Simulation summary

When NbPt2 in No. 139 is calculated with HSEsol, the calculated band gap is 0.00 eV.